DFT results

PET-OMat-S (machine-learned potential) run on ZnCd5Se6 (space group P31m) finished: energy relative to the composition-weighted average of CdSe and ZnSe in their P63mc forms = 4.160 meV atom⁻¹